Simulation summary

cubic GaP, sulfur-nitrogen pair (S_P–N_P)
functional: r2SCAN meta-GGA
remark: the host may rearrange around N_P–S_P(-1)
metastable transition level above valence band (0/-1): 1.54 eV